r2SCAN run on CuSn2 [Pnnm], on the lattice of AuSn2 finished: mean distance to the nearest neighbour = 2.722 Å, mean distance from the Cu site to its 6 nearest neighbours = 2.732 Å